DFT results

| crystal | symmetry | case | method | remark | result |
|---|---|---|---|---|---|
| reaction RhF6* + AlI3* → RhF5* + AlFI3* on the Al/Rh-terminated RhAl(110) surface | - | - | rev-vdW-DF2 | this method puts whole depositions too far uphill; an adsorbate has partly split | ΔE_rxn (species adsorbed separately) -4.43 eV |
| the reaction cyclo[CH(CH2CH3)CH2CH2CH2CH2]* → cyclo[C(CH2CH3)CH2CH2CH2CH2]* + H* on Rh(211) | - | - | RPBE//rev-vdW-DF2 | the reactant is unbound in this method, so this means little | activation barrier relative to the adsorbed reactant 0.71 eV |
| the gas-phase dissociation SiH2BrI → SiH2Br + I | - | - | ωB97M-V//ωB97X-D3(BJ) | not checked against measurements | energy required to break the bond at T = 0 K 3.10 eV |
| B2 RuAl | Pm-3m | Mo(Ru) center | PBEsol | not checked against measurements | isotropic elastic dipole (positive for lattice expansion) 5.1 eV |
| bare Ir(111) | - | Cl atom (bonded to 3 Ir of the surface) of reacted SiHCl3 (split into Cl2Si (on Ir), H (on Ir) and Cl (on Ir)), coverage 0.98 per nm² | PBEsol ΔSCF on r2SCAN+rVV10 geometries | its lab check passed, but had no case like this; other products may be lower | Cl 2p3/2 core-level binding energy relative to E_F (calibrated against one experimental peak) 198.91 eV |
| HfI4 adsorbate on a bare α-Al2O3(0001) slab | - | non-dissociative adsorption, θ = 0.73 nm⁻² | r2SCAN+rVV10 | at best metastable, as a reacted form is lower in r2SCAN+rVV10 | shortest bond from adsorbate I to surface Al 2.62 angstrom; shortest bond from adsorbate Hf to surface O 2.08 angstrom; largest adsorption-induced change in Hf-I bond length 0.352 angstrom |
| BH on B-precovered Mo(110) (23.2 B/nm²) | - | cell cross-section 1.12 nm^2 | r2SCAN+rVV10//rev-vdW-DF2 | the same calculation in rev-vdW-DF2 missed its lab check on clean surfaces | E_f (vs. BH3(g), H2(g)) -2.17 eV; adsorption energy difference from the bare surface (positive if weaker) -0.37 eV |
| gas-phase dissociative electron attachment e⁻ + LaHEt2 → LaEt2 + H⁻ | - | - | ωB97M-V//ωB97X-D3(BJ) | not checked against measurements | reaction threshold energy from thermochemistry at 0 K 2.35 eV |
| tetragonal (P42/nmc) Hf0.5Zr0.5O2 with Lu on 3.12% of the cation sites and Ta on 3.12% of the cation sites | - | stress-free, one quasi-random Hf15Zr15LuTaO64 cell | HSE06 | not checked against measurements | computed E_g (counting any defect levels) 5.6 eV |
| monoclinic (P21/c) ZrO2 with Ni on 9.38% of the cation sites and compensating vacancies on 4.69% of the O sites | - | stress-free, one quasi-random Zr29Ni3O61 cell | HSE06 on r2SCAN+rVV10 geometries | not checked against measurements | computed E_g (counting any defect levels) 4.2 eV |
| HfN | Fm-3m | O(i) center, most favorable position, O surrounded by 4 Hf and 4 N atoms | r2SCAN | - | shortest oxygen-hafnium distance 1.99 angstrom; shortest oxygen-nitrogen distance 2.25 angstrom; distance from O to the nearest ideal N lattice site 1.95 angstrom |
| reaction CI3⁺(g) → CI2(g) + I⁺(g) | - | - | ωB97M-V//ωB97X-D3(BJ) | not checked against measurements | ΔE of dissociation at 0 K 4.67 eV |
| low-density amorphous structure of InGaZnO4 at 5.53 grams per cubic centimetre | - | O atom (neighbours In at 2.08 Å (which has 4 O), In at 2.18 Å (5 O), In at 2.28 Å (6 O), In at 2.33 Å (5 O); 2.65 Å from the defect) at an O vacancy (charge +2; the missing O was bonded to 3 In and 1 Ga; nearest metals In at 1.7 Å, Ga at 2.5 Å, In at 2.5 Å, In at 2.6 Å and Zn at 3.0 Å) | r2SCAN | not checked against measurements; a learned potential made the glass; includes a lasting rearrangement of the glass; without the cell's charged background, about 0.2 eV higher per unit of positive charge; with the core hole its sign may differ | initial-state chemical shift of the O 1s binding energy from its mean in the defect-free film 0.24 eV; initial-state chemical shift of the O 1s XPS binding energy from the same atom's defect-free value 0.40 eV |
| α-quartz SiO2 | P3221 | B on Si's site next to P on Si's site, in its lowest form at each charge | DD-r2SCAN | not checked against measurements | V_rel (q = 0) -15.4 Å³; dE_f/dε for biaxial strain in the (001) plane, tension positive, q = 0 67 meV/%; strain sensitivity of the defect formation energy under [100] uniaxial tensile stress, signed minimum over orientations (q = 0) 23 meV/%; rate of change of the formation energy with uniaxial-stress tensile strain along [100], q = 0, highest value over orientations 37 meV/% |
| O vacancy with added F near the amorphous SiO2/amorphous InGaZnO4 interface (model 2) | - | depth in a-InGaZnO4 = 3.4 Å, relative to interface 2 | HSE06 | one site in one model | total spin magnetization in charge state +1 0.00 μ_B; d(F–Ga), shortest bond of the F atom, q = +1 2.119 angstrom; Q(F) from IAO analysis, charge state +1 -0.57 e |
| bixbyite In2O3 | - | diffusion of interstitial aluminum, path: the lowest for long-range travel, charge +3 | HSE06 | not checked against measurements | migration energy ΔE_m 1.74 eV; volume of migration, defined as +∂E_m/∂p -3.6 Å³; rate of change of the diffusion barrier with equibiaxial tensile strain in the (001) plane, lowest value over orientations -17 meV/%; maximum ∂E_m/∂ε_biax over orientations, (001) plane, tensile strain positive 67 meV/%; minimum strain derivative of the migration barrier over orientations, uniaxial stress along [110] (tensile strain positive) -47 meV/%; max. dE_m/dε over orientations (uniaxial stress ∥ [110], tensile ε > 0) 92 meV/% |
| reaction TiCpCl* → TiCl* + (Cp)* on N/Ti-terminated TiN(100) | - | - | rev-vdW-DF2 | this method puts whole depositions too far uphill | ΔE_rxn (species adsorbed separately) 1.95 eV |
| AbA-CaC-AbA polytype of 3-layer WSe2 | - | notation starts at the bottom, capitals mark anions, subject to a perpendicular field D/ε0, positive when directed upward, structure kept fixed | rev-vdW-DF2 | not checked against measurements | slope of the potential step versus applied field (out-of-plane electronic polarizability per unit area divided by ε_0) 17.01 angstrom |
| oxygen vacancy in amorphous gallium–zinc oxide (Ga:Zn atomic ratio 1:1) | - | realization no. 7 of the 162-atom cell | DD-PBE0 | a learned potential made the glass; not checked against measurements | depth of the thermodynamic transition level ε(+2/0) below the CBM, using the most stable site for each charge 0.62 eV |
| wz-AlN with a cation-site Sc concentration of 33.3% | - | film orientation (0001), biaxial strain -1%, one Al32Sc16N48 SQS, switching path: uniform, via layered hexagonal | PBEsol | the same calculation in r2SCAN+rVV10 missed its lab check; real films switch at far lower fields | E_c,int from the path's maximum slope, forward direction 23.5 MV/cm; E_c (intrinsic, max. path slope, backward) 23.4 MV/cm |
| the aqueous oxidation of the Si-Ge bond of SiH(SiH3)2-GeH3 (a cluster model of SiGe) by HO2⁻ | - | 3 further explicit waters, etchant at 1 mol/L, multistep oxidation | ωB97M-V/SMD//B3LYP-D4 | this method missed its lab check | free energy of the pre-reaction complex with respect to the isolated reactants at 25 °C 24.8 kJ/mol; free energy of the Si–O bond-forming transition state TS1 relative to the isolated reactants at 25 °C 34.0 kJ/mol; ΔG of the adduct intermediate with respect to the separate reactants at 25 °C 14.4 kJ/mol; Gibbs free energy change from the free reactants to the second transition state (Ge–O bond forms as the Si–Ge and O–O bonds break and hydrogen is transferred) at 25 °C 49.9 kJ/mol; relative free energy of the product complex (PC) at 25 °C, with the sum of the isolated reactants set to zero -401.1 kJ/mol |
| acetone adsorbed on bare Co(0001) | - | non-dissociative adsorption, θ = 1.19 nm⁻² | r2SCAN+rVV10 | this method missed its lab check | electronic adsorption energy ΔE_ads, exothermic negative -1.19 eV |
| Al | Fm-3m | isolated 1.38 nm thick (111) slab, thickness 6 ML, temperature 300 K, current direction [10-1] | PBEsol on rescaled r2SCAN geometries | not checked against measurements | G_ball/W 24.6 G₀/nm; ballistic electrical conductance divided by cross-section area 1.37 ×10¹⁵ S/m²; bulk-normalized ballistic conductance per area 0.941; fraction of bulk conductivity at the same constant scattering time 0.785 |
| interstitial F in a non-crystalline In-Ga-Zn mixed oxide (In:Ga:Zn = 2:1:1 by moles of metal) | - | fluoride site in the -1 state, F–cation distances 2.10 Å (Zn), 2.19 Å (Zn), 2.26 Å (In), E_F at the CB edge, w.r.t. ½F2 | HISS | a learned potential made the glass; not checked against measurements; one site in one model | energy of formation for charge state -1 -3.72 eV |